Calculated properties

revPBE run on TiZrHfPb₃O₉ (space group P3m1), (0001) in-plane biaxial strain of +1% finished: strain energy = 2.384 meV/atom, mean in-plane stress (negative in compression) = 2.608 GPa
PET-OMat-S (machine-learned potential) run on rutile chromium dioxide, (110) in-plane biaxial strain of -2.4% finished: strain energy = 20.12 meV/atom, mean in-plane stress (negative in compression) = -14.29 GPa
PET-OMat-S (machine-learned potential) run on Zn₅CdS₆ (space group Cm), (100) in-plane biaxial strain of +2.4% finished: strain energy = 8.542 meV/atom, mean in-plane stress (negative in compression) = 2.649 GPa
PET-OMat-S (machine-learned potential) run on GaMnCu₂Se₄ (space group I-4), (001) in-plane biaxial strain of +1.6% finished: strain energy = 1.828 meV/atom, mean in-plane stress (negative in compression) = 0.824 GPa
DFT (PBE) run on MoWPb₂O₈ (space group I-4), (100) in-plane biaxial strain of +3% finished: strain energy = 5.308 meV/atom, mean in-plane stress (negative in compression) = 1.791 GPa
PET-OMAD-S (machine-learned potential) run on Ti8C5 (space group R-3m), +0.75% uniaxial strain along [0001] finished: strain energy = 0.571 meV/atom, tension-positive uniaxial stress = 2.079 GPa
PBE+D3(BJ) run on bismoclite (bismuth oxychloride), uniaxial strain ε = +2% along [001] finished: strain energy = 0.608 meV/atom, tension-positive uniaxial stress = 0.664 GPa
DFT (PBEsol) run on AuZn2 (space group I4/mmm), +2.25% uniaxial strain along [110], other dimensions held (remark: doubtful) finished: strain energy = 3.545 meV/atom
SevenNet-l3i5+D3(BJ) (machine-learned potential) run on K2MnF4 (space group I4/mmm), -0.5% biaxial strain in the (001) plane finished: strain energy = 0.214 meV/atom, mean in-plane stress (negative in compression) = -0.421 GPa
GFN1-xTB (tight binding) run on Ru₃TiO₈ (space group C2/m), uniaxial strain ε = -1% along [001] finished: strain energy = 0.010 meV/atom, tension-positive uniaxial stress = -1.199 GPa
PET-OMat-S (machine-learned potential) run on In₂AuAg₅ (space group C222), uniaxial strain ε = -1.6% along [010] finished: strain energy = 0.298 meV/atom, tension-positive uniaxial stress = -0.184 GPa
MACE-MPA-0 (machine-learned potential) run on NiPt₂CoSi₄ (space group Pm), uniaxial strain ε = -2% along [001] finished: strain energy = 2.582 meV/atom, tension-positive uniaxial stress = -3.023 GPa
PET-OMat-S+D3(BJ) (machine-learned potential) run on Au2WS4 (space group P-42m), +3% uniaxial strain along [110], other dimensions held finished: strain energy = 5.027 meV/atom, tension-positive uniaxial stress = 2.164 GPa
CHGNet 0.3.0 (machine-learned potential) run on HfZrS4, sheet, +3.6% uniaxial strain along a shortest lattice vector, other dimensions held finished: strain energy = 6.639 meV/atom, uniaxial stress as force per unit width (positive for tension) = 1.539 N/m
MACE-MPA-0 (machine-learned potential) run on Pb₂SSe (space group R-3m), +4.5% [0001] uniaxial strain, lateral dimensions fixed finished: strain energy = 11.64 meV/atom, tension-positive uniaxial stress = 2.862 GPa
PET-OMat-S (machine-learned potential) run on ZnMnO₃ (space group R32), (0001) in-plane biaxial strain of -1.5% finished: strain energy = 4.613 meV/atom, mean in-plane stress (negative in compression) = -4.891 GPa
PET-MAD-S 1.6+D3(BJ) (machine-learned potential) run on Al₃GaP₃As (space group Cm), (001) in-plane biaxial strain of -1% finished: strain energy = 1.858 meV/atom, mean in-plane stress (negative in compression) = -1.461 GPa
DFT-LDA run on InY₂N₃ (space group P-3m1), uniaxial strain ε = +2% along [0001] finished: strain energy = 4.800 meV/atom, tension-positive uniaxial stress = 5.928 GPa
SevenNet-l3i5 (machine-learned potential) run on Sn₂CuAuNi₄ (space group Amm2), uniaxial strain ε = -1% along [100] finished: strain energy = 0.425 meV/atom, tension-positive uniaxial stress = -0.977 GPa
r2SCAN meta-GGA run on Si2GeSn (space group Pm), +4.5% biaxial strain in the (010) plane, other dimensions held finished: strain energy = 48.62 meV/atom, mean in-plane stress (negative in compression) = 6.410 GPa
PBE+D4 run on AlGa (space group R-3m), (0001) in-plane biaxial strain of -3% (remark: doubtful: the k-mesh, or the interpolation on it, may be too coarse) finished: strain energy = 2.091 meV/atom, mean in-plane stress (negative in compression) = -1.043 GPa
CHGNet 0.3.0+D3(BJ) (machine-learned potential) run on 1T-hafnium diselenide (space group P-3m1), -1.5% equibiaxial strain in (0001), other strain components zero finished: strain energy = 3.128 meV/atom, mean in-plane stress (negative in compression) = -1.436 GPa
DFT (PBE) run on GeSi₂N₄ (space group Pm), (100) in-plane biaxial strain of +1.2% (remark: doubtful) finished: strain energy = 3.998 meV/atom
bond-order (force field) run on hexagonal cadmium selenide, (11-20) in-plane biaxial strain of -0.8% finished: strain energy = 0.798 meV/atom, mean in-plane stress (negative in compression) = -0.655 GPa
SevenNet-l3i5+D3(BJ) (machine-learned potential) run on GaInO₃ (space group R-3), (0001) in-plane biaxial strain of -1% finished: strain energy = 2.573 meV/atom, mean in-plane stress (negative in compression) = -3.650 GPa
rigid-ion Morse (force field) run on Zn₂MgO₃ (space group Cmc2₁), (001) in-plane biaxial strain of -3% finished: strain energy = 12.53 meV/atom, mean in-plane stress (negative in compression) = -5.974 GPa
MACE-MPA-0 (machine-learned potential) run on Ti2CO (space group R-3m), +1% biaxial strain in the (11-20) plane finished: strain energy = 2.635 meV/atom, mean in-plane stress (negative in compression) = 4.082 GPa
DFT (PBE) run on cassiterite (tin dioxide), uniaxial strain ε = +1.5% along [001] finished: strain energy = 2.334 meV/atom, tension-positive uniaxial stress = 4.021 GPa
DFT (PBEsol) run on FeCo (space group Amm2), (100) in-plane biaxial strain of +2.4% (remark: doubtful) finished: strain energy = 14.86 meV/atom
Stillinger-Weber (force field) run on MoSSe, 2D sheet, -1.5% in-plane biaxial strain finished: strain energy = 5.738 meV/atom, average in-plane stress (tensile positive) = -2.124 N/m
PET-OMat-S+D3(BJ) (machine-learned potential) run on Bi₄Sb₂Te₉ (space group C2/m), +4.5% equibiaxial strain in (001), other strain components zero finished: strain energy = 33.10 meV/atom, mean in-plane stress (negative in compression) = 3.141 GPa
vdW-DF-C09 run on aluminum nitride (space group F-43m), (111) in-plane biaxial strain of +1% finished: strain energy = 3.059 meV/atom, mean in-plane stress (negative in compression) = 4.536 GPa